Simulation summary

YMg3Cu (I4mm); DFT-r2SCAN; unscreened plasma energy of free electrons: 5.40 eV; least unscreened plasma energy over polarisations: 4.06 eV; lowest plasmon: 11.35 eV; plasmonic quality −ε1/ε2 at 633 nm: 0.40; sunlight absorbed by an opaque piece: 31 %; daylight through a 10 nm film: 28 %
RbNdHgTe3 (Cmcm, No. 63); r2SCAN+rVV10 shifted to the HSE06 gap; refractive index at long wavelengths: 2.73; electronic permittivity: 7.46; refractive index at 589 nm: 3.24; birefringence at long wavelengths: 0.197; birefringence at 589 nm: 0.392; onset of direct absorption at 1 per μm: 1.84 eV
Ca2MgPN (P4/mmm, No. 123); DFT-r2SCAN; bulk modulus: 77 GPa
Zn12Bi (I4/mmm); DFT-r2SCAN; interband ε2 (0.5 eV): 247; interband ε2 (0.75 eV): 172; interband ε2 (1 eV): 101; interband ε2 (1.25 eV): 61; interband ε2 (1.5 eV): 46; interband ε2 (2 eV): 27
La2RuP (Amm2, No. 38); DFT-r2SCAN; field gradient Vzz (Ru): 7.30 ×10²¹ V/m²; field gradient's asymmetry (Ru): 0.79; quadrupole coupling size (Ru): 81.2 MHz; highest NQR line (Ru): 22.2 MHz; field gradient Vzz (P): -2.49 ×10²¹ V/m²; field gradient's asymmetry (P): 0.55
MnAuSn (F-43m); DFT-r2SCAN; shear modulus: 28.1 GPa; Young's modulus: 76.4 GPa; Poisson ratio: 0.36; density: 9.64 g/cm³; hydrostatic bulk modulus: 90.6 GPa; universal anisotropy index: 0.72
K3Mn2SnCl9 (P-3m1, No. 164); r2SCAN+U+rVV10 shifted to the HSE06 gap; refractive index at 589 nm (across c): 1.86; refractive index at 589 nm (along c): 1.89
Zr2AgZn (P4/mmm, No. 123); DFT-r2SCAN; absorption of a small sphere in water (400 to 700 nm): 20 μm²/μm³; absorption of a small sphere in water (700 to 1350 nm): 5.2 μm²/μm³
Gd2O2(CO3) (Ama2, No. 40); DFT-r2SCAN; electron mass (along b): 2.3 m_e; electron mass (along c): 2.4 m_e; electron mass (along a): 8.5 m_e
Na2AgPaSe4 (P2/m, No. 10); DFT-HSE06; computed band gap: 1.39 eV
K2SbClF6 (P1, No. 1); DFT-r2SCAN; computed band gap: 2.90 eV
Ca3Ag4Si2 (C2/m, No. 12); DFT-r2SCAN; width of hyperbolic range: 0.00 eV; mean interband ε2 from 800 to 2500 nm: 26
Ba5Ag2Au (C2/c, No. 15); DFT-r2SCAN; field gradient Vzz (Ag): -3.67 ×10²¹ V/m²; field gradient's asymmetry (Ag): 0.79
Ba2PtZn3Sn4 (P-4m2); DFT-r2SCAN; electrons per atom (filled shells, Ba 5p): 6.0; band centre from the Fermi level (filled shells, Ba 5p): -13.67 eV; electrons per atom (filled shells, Pt 5d): 9.2; band centre from the Fermi level (filled shells, Pt 5d): -2.97 eV; electrons per atom (filled shells, Zn 3d): 10; band centre from the Fermi level (filled shells, Zn 3d): -7.59 eV
La6RuSb2 (P-62m); r2SCAN+rVV10; states at the Fermi level per eV per atom of its element (La 5d): 0.84; states at the Fermi level per eV per atom of its element (La 4f): 0.077; states at the Fermi level per eV per atom of its element (Ru 4d): 0.41; states at the Fermi level per eV per atom of its element (Sb 5s): 0.016; states at the Fermi level per eV per atom of its element (Sb 5p): 0.10
Ba2AuBi (Fm-3m); r2SCAN+rVV10; electrons per atom (filled shells, Ba 5p): 6.0; band centre from the valence band top (filled shells, Ba 5p): -13.75 eV; electrons per atom (filled shells, Au 5d): 9.9; band centre from the valence band top (filled shells, Au 5d): -3.62 eV; electrons per atom (filled shells, Bi 6s): 1.8; band centre from the valence band top (filled shells, Bi 6s): -9.74 eV